Hf2ScN (space group R3m) | RPA@r²SCAN | energy of formation -0.87 eV/atom
K4CdZnSn2 (space group C2/m) | MACE-MPA-0 (machine-learned potential) | energy of formation -0.19 eV/atom
tetragonal ordered HgSe0.5Te0.5 (space group I-42m, #121) | r²SCAN | energy of formation -0.21 eV/atom
Lu8AsPS4 (space group Amm2) | MACE-MPA-0 (machine-learned potential) | energy of formation -1.44 eV/atom
orthorhombic TaWNiAl5 (space group Pmm2, #25) | DFT-LDA (remark: doubtful: it includes the strain energy of another functional's geometry) | energy of formation -0.24 eV/atom
tetragonal Rb3NbO8 (space group I-42m, #121) | MACE-MPA-0 (machine-learned potential) | energy of formation -1.54 eV/atom
orthorhombic MgV2O5 (space group Cmcm, #63) | r²SCAN | energy of formation -2.77 eV/atom
PuIn3 (space group Pm-3m) | GGA-PBEsol (remark: not the ground state; doubtful) | energy of formation -0.31 eV/atom
tetragonal Zn2GePbAs4 (space group I-42m, #121) | r²SCAN | energy of formation -0.18 eV/atom
trigonal CSe2 (carbon diselenide) (space group P-3m1, #164) | r²SCAN+rVV10 | energy of formation 1.44 eV/atom
tetragonal Na2TeO4 (disodium tellurate) (space group I4/mmm, #139) | GGA-PBEsol | energy of formation -1.41 eV/atom; vs expt.: Na2TeO4 (phase not stated): formation enthalpy = -313 kcal/mol, or -1.94 eV/atom (298 K)
RhNiSi3Ge (space group P2/m) | r²SCAN | energy of formation -0.34 eV/atom